| compound | symmetry | method | result |
|---|---|---|---|
| magnesium zinc selenide MgZn2Se3 | P-3m1, #164 | GGA-PBEsol | elastic constant C44 40.77 GPa; ν_H 0.273; polycrystalline longitudinal sound velocity 4.767 km s⁻¹; transverse elastic wave velocity in the polycrystal 2.663 km s⁻¹; Θ_D (elastic) 330.8 K |
| intermetallic SrCuSn | P4/nmm, #129 | PET-OMat-S (machine-learned potential) | elastic constant C44 13.13 GPa; ν_H 0.303; polycrystalline longitudinal sound velocity 3.462 km s⁻¹; transverse elastic wave velocity in the polycrystal 1.839 km s⁻¹; Θ_D (elastic) 205.5 K |
| intermetallic HfZrGa | P6_3/mmc, #194 | PET-OMat-S (machine-learned potential) | elastic constant C44 61.73 GPa; ν_H 0.274; polycrystalline longitudinal sound velocity 4.410 km s⁻¹; transverse elastic wave velocity in the polycrystal 2.459 km s⁻¹; Θ_D (elastic) 301.1 K |
| Ir2ZnGa | P4/mmm | SevenNet-0 (machine-learned potential) | elastic constant C44 57.00 GPa; ν_H 0.421; polycrystalline longitudinal sound velocity 4.245 km s⁻¹; transverse elastic wave velocity in the polycrystal 1.568 km s⁻¹; Θ_D (elastic) 218.8 K |
| strontium copper germanide SrCuGe3 | I4mm, #107 | MACE-MPA-0 (machine-learned potential) | elastic constant C44 20.94 GPa; ν_H 0.350; polycrystalline longitudinal sound velocity 3.615 km s⁻¹; transverse elastic wave velocity in the polycrystal 1.735 km s⁻¹; Θ_D (elastic) 211.3 K |
| Sc3PtGa2Al3 | P-62m | PET-OMat-S (machine-learned potential) | elastic constant C44 87.92 GPa; ν_H 0.212; polycrystalline longitudinal sound velocity 5.785 km s⁻¹; transverse elastic wave velocity in the polycrystal 3.496 km s⁻¹; Θ_D (elastic) 439.7 K |
| intermetallic RuNi3 | I4/mmm, #139 | PET-OMat-S (machine-learned potential) | elastic constant C44 135.4 GPa; ν_H 0.293; polycrystalline longitudinal sound velocity 5.686 km s⁻¹; transverse elastic wave velocity in the polycrystal 3.074 km s⁻¹; Θ_D (elastic) 452.3 K |
| Fe4Al3Si | P4/mmm | PET-OMat-S (machine-learned potential) | elastic constant C44 134.6 GPa; ν_H 0.268; polycrystalline longitudinal sound velocity 7.189 km s⁻¹; transverse elastic wave velocity in the polycrystal 4.050 km s⁻¹; Θ_D (elastic) 594.5 K |
| mercury tin nitride HgSnN2 | I-42d, #122 | optB88-vdW | elastic constant C44 59.55 GPa; ν_H 0.329; polycrystalline longitudinal sound velocity 4.309 km s⁻¹; transverse elastic wave velocity in the polycrystal 2.178 km s⁻¹; Θ_D (elastic) 283.1 K |
| SnGe3Si8 | P3m1, #156 | GFN1-xTB (tight binding) | elastic constant C44 31.32 GPa; ν_H 0.300; theoretical Vickers hardness (H_v, empirical model) 5.287 GPa; polycrystalline longitudinal sound velocity 6.060 km s⁻¹; transverse elastic wave velocity in the polycrystal 3.241 km s⁻¹; Θ_D (elastic) 377.3 K |
| Ag2MgSiO4 | I-42m, #121 | SevenNet-0 (machine-learned potential) | elastic constant C44 24.35 GPa; ν_H 0.378; polycrystalline longitudinal sound velocity 5.273 km s⁻¹; transverse elastic wave velocity in the polycrystal 2.338 km s⁻¹; Θ_D (elastic) 330.9 K |
| intermetallic BaInAl | I4/mmm, #139 | PET-OMAD-S (machine-learned potential) | elastic constant C44 15.47 GPa; ν_H 0.252; polycrystalline longitudinal sound velocity 3.091 km s⁻¹; transverse elastic wave velocity in the polycrystal 1.779 km s⁻¹; Θ_D (elastic) 188.0 K |